Computed values

Mg3Sc4Cu (P4/mmm, #123)
functional: r2SCAN
density of states within about 0.4 eV of the Fermi energy: 0.928 states/eV per atom

SrCaPd2Ag2 (Imm2, #44)
functional: WC
density of states within about 0.4 eV of the Fermi energy: 0.330 states/eV per atom
mixing energy relative to CaPdAg and SrPdAg in the Imma structure: 3.611 meV atom⁻¹

MgSc2Au4In (R-3m), neutral In vacancy, 32-atom cell
functional: r2SCAN+SOC
density of states within about 0.4 eV of the Fermi energy: 0.460 states/eV per atom

In3Te4 (R-3m, #166), Cd_In defect (site 1 of 2), substitution level 1/12
functional: N12-SX
remark: doubtful
density of states within about 0.4 eV of the Fermi energy: 0.174 states/eV per atom

Sc4PdAg3 (P4/mmm, #123), V_Sc[0] defect (8-fold site), cell size N_atoms = 32
functional: r2SCAN+D3(BJ)
density of states within about 0.4 eV of the Fermi energy: 0.796 states/eV per atom

TaNb2Ge6 (C222, #21), Hf_Ta defect, substitution level 1/4
functional: r2SCAN
density of states within about 0.4 eV of the Fermi energy: 0.314 states/eV per atom

γ′-Ni3Al (Pm-3m), Nb substituting for Ni, 1 in 24
functional: BLYP
density of states within about 0.4 eV of the Fermi energy: 0.845 states/eV per atom
net spin magnetic moment per cell: 0.005 Bohr magnetons
maximum site-projected spin moment: 0.001 Bohr magnetons

NiAs-type titanium monoselenide, Ni_Ti defect, substitution level 1/18
functional: PBEsol
density of states within about 0.4 eV of the Fermi energy: 0.691 states/eV per atom